First-principles data

crystal  system  method  remark  reacting Mo-N distance at the transition state [Å]  reacting Mo-C distance at the transition state [Å]
amorphous Al2O3 with 7.2 OH per nm²  reaction [C4H12NSi]* + Mo(MeCp)(CO)2(NO) → [C4H12NSi]Mo(MeCp)(CO)(NO)* + CO (Mo(MeCp)(CO)2(NO) = dicarbonyl(methylcyclopentadienyl)(nitrosyl)molybdenum) at a full inhibitor layer of bis(dimethylamino)dimethylsilane (bound by SiMe2(NMe2)2 + H* → SiC4H12N* + C2H7N; 1.8 per nm²), 1.11 nm² cell  r2SCAN+rVV10  an unconfirmed saddle; one patch of a glass that a learned potential made; the slab has a lower form  2.65  2.46